Simulation summary

r²SCAN gives an O atom (bonded to 3 Ga; 3.37 Å from the defect) at interstitial H (charge +1; as a hydroxyl; nearest metals Ga at 2.4 Å, Ga at 2.4 Å, Ga at 3.0 Å, Ga at 3.1 Å and In at 3.4 Å) in amorphous oxide of In and Ga in the atomic ratio 1:2 (remark: such values missed their lab check; a learned potential made the glass) an electric quadrupole coupling constant C_Q of the O-17 nucleus of 6.37 MHz and an EFG asymmetry parameter η of 0.20.

HSE predicts that Lu on Hf's site in monoclinic HfO2 in P21/c (charge 0, spin 1/2, about C1 symmetry, nucleus: O with 3 Hf at 2.04 to 2.20 Å, 2.69 Å from the atom with the most spin) (remark: a lower, rearranged state exists) has a smallest-magnitude principal value of the ¹⁷O hyperfine tensor of -0.48 MHz, a ¹⁷O HFC principal value A$_{ii}$ (second largest in magnitude) of -0.97 MHz, a ¹⁷O principal hyperfine coupling constant (largest in magnitude) of -33.5 MHz and an A$_{iso}$^core(¹⁷O) of 9.19 MHz.

PBE0-D3(BJ)/SMD//B3LYP-D4 gives Sn–O bond cleavage in Sn(OH)$_3$-OSn(OH)$_3$ (a cluster model of SnO$_2$) by H$_3$PO$_4$ in aqueous solution (extra explicit waters: 6, etchant: 1 M, path: new group binds to the metal first) (remark: this method missed its lab check; the change with temperature is unreliable; the metal has fewer neighbors than in many solids, so may react far more easily than its film; the metal may hold too few waters; ωB97M-V's barriers on metals are below measured ones; forms with a further bridge, which can be much lower, were left out) a log10(k$_{Eyring}$/s⁻¹) per bond at 80 °C with 1 mol/L etchant of 3.2 and a log10(k$_{Eyring}$/s⁻¹) per bond at 160 °C with 1 mol/L etchant of 5.1.

rev-vdW-DF2 predicts that trifluoroacetylacetone (enol) adsorbed on bare C54-TiSi2(001) (molecular adsorption, coverage 0.64 nm⁻²) (remark: the thin slab distorts; the surface is metastable, as it has a lower form) has a minimum O-Ti distance between adsorbate O and surface Ti of 1.89 Å.

PBEsol at r2SCAN's lattice predicts that Be on Ga's site next to Ca on Ga's site in β-Ga2O3 in C2/m (charge 0, at a 6-fold site of Ga and a 4-fold site of Ga, C1 symmetry) has an average distance between the defect Be atom and 2 neighboring O atoms of 1.576 Å and an O–O bond length at the defect of 1.497 Å.

ωB97M-V//ωB97X-D3(BJ) predicts that the gas-phase protolysis Rh(MeCp)(chd) + CH$_3$OH → Rh(CH$_3$O)(chd) + MeCpH (MeCpH: 1-methylcyclopentadiene, chd: 1,3-cyclohexadiene) (remark: this method missed its lab check on activation energies; the saddle lies below the separated products) has an activation enthalpy ΔH‡ at 298 K for the singlet pathway from isolated reactants of 134.2 kJ/mol.

r²SCAN gives K diffusion by exchange with a vacancy in AlOs in Pm$\bar{3}$m, cubic (replacing osmium, with an osmium-site vacancy as its partner) (remark: this method missed its lab check; an upper bound) an activation energy for diffusion with a frozen-in vacancy concentration of 2.41 eV.

DD-PBE0 on HSE06 geometries predicts that N on O's site next to Ti on In's site in bixbyite In2O3 in Ia-3 (charge +3, spin 1/2, on the In site with 6 O at a mean 2.19 Å, about C1 symmetry, nucleus: In with 5 O at 2.12 to 2.17 Å and 1 N at 2.52 Å, 2.52 Å from the atom with the most spin) (remark: the isotropic part lacks core polarization) has an A$_{iso}$(¹¹⁵In) of -21.6 MHz and a ¹¹⁵In anisotropic HF coupling A$_{aniso}$ (A∥ = A$_{iso}$ + 2A_aniso) of 7.60 MHz.